hafnium tantalum silicide (HfTaSi2) (space group #166) by r2SCAN+rVV10 -> density of states within about 0.4 eV of the Fermi level 0.451 states/eV per atom